r2SCAN ΔSCF on r2SCAN+rVV10 geometries gives a Si atom (in C3H9Si; bonded to 3 C, and to O of the surface) of the adsorbed product of the step O-H* + SiMe3(NMe2) → O-SiMe3* + HNMe2 on dehydrated amorphous SiO2 with strained, exposed Si sites and 1.4 free OH/nm² (coverage = 0.69/nm2) (remark: not checked against measurements; one small patch, and a learned potential made the glass; the surface is metastable, as it has a lower form; the product may have lower forms) a core-level Si 2p3/2 binding-energy shift (relative to Si bonded to N and 3 C in gaseous SiMe3(NMe2)) of 0.48 eV, an initial-state part of the Si 2p3/2 shift (relative to Si bonded to N and 3 C in gaseous SiMe3(NMe2)) of 0.88 eV and a final-state (screening) part of the Si 2p3/2 shift (relative to Si bonded to N and 3 C in gaseous SiMe3(NMe2)) of -0.40 eV. RPBE//r2SCAN+rVV10 gives the etch step (*Si)2(*SiCl)Si• + SF6(g) → (*Si)2(*SiCl)SiF + SF5(g) (the dangling bond taking F from SF6) on Si(100)-2×1 with the dangling bond of every dimer atom saturated by one Cl (supercell cross-section 1.18 nm²) (remark: not checked against measurements) an adsorption energy before reaction (negative if bound) of 0.07 eV, a reaction energy (from the separated reactants to the separated products) of -1.69 eV, a reaction energy (from the separated reactants to the adsorbed products, before desorption) of -1.63 eV and a desorption energy of the gaseous product of -0.06 eV. DFT-r2SCAN predicts that the (100) surface of HfN (hafnium nitride) [Fm-3m, no. 225] (15.8 Å thick slab, relaxed (1×1) surface cell, cleaved between planes 2.26 Å apart, both surfaces terminated by Hf and N, topmost N atom) has an outward displacement from the bulk site of 0.07 Å, a lateral displacement from the bulk site of 0.00 Å, a Bader charge of -1.92 e and a shortest N-Hf distance of 2.269 Å. HSE06 on r2SCAN geometries predicts that an O atom (bonded to 3 Ga; 2.43 Å from the defect) at an O vacancy holding two H (charge +2; as one H on metal and a hydroxyl; the missing O was bonded to 4 Ga; nearest metals Ga at 1.8 Å, Ga at 2.1 Å, Ga at 2.2 Å, Ga at 2.4 Å and Ga at 3.3 Å) in a-Ga2O3 (remark: such values missed their lab check; a learned potential made the glass) has a quadrupole coupling C_Q of ¹⁷O of 4.39 MHz.